Computed values

[rev-vdW-DF2] GeSb₂S₂Te₂ in R3m, 2D sheet, 2-layer slab: cleavage energy Ecl = 0.42 J/m2
[LAK] ZrTa₅C₆ in P3̄m1, B_C defect (site 3 of 3), 16.7% B substitution: density of electronic states g(E) within roughly 0.4 eV on either side of the Fermi level = 0.290 states/eV per atom
[DFT (PBEsol)] W₃Mo₂Si₁₀ in Fmmm, (010) face, slab thickness = 7.8 Å: work function Φ = 4.51 eV
[DFT (PBEsol)] 1T-palladium ditelluride, (112̄0) face, slab thickness = 6.1 Å: surface energy per unit area = 0.70 J/m2